First-principles data

r2SCAN meta-GGA run on Ba₃Ce₂UN₆ (C2/m) finished: magnetic moment at the Ce site = 0.14 Bohr magnetons, magnetic moment at the U site = 0.71 Bohr magnetons
r2SCAN meta-GGA run on Ba₆RuAu (R3̄) finished: magnetic moment at the Ru site = 0.10 Bohr magnetons